freestanding (101)-oriented HfO2 thin film 8 cation layers thick, cut from the ferroelectric orthorhombic Pca2_1 phase, polarization along c, 2 OH⁻ adsorbed on the positive surface and 2 H⁺ on the negative surface per 36 Å² cell by PBEsol on r2SCAN+rVV10 geometries (remark: not checked against measurements) -> energy of the parent bulk crystal relative to the bulk monoclinic (P21/c) phase 60.0 meV per cation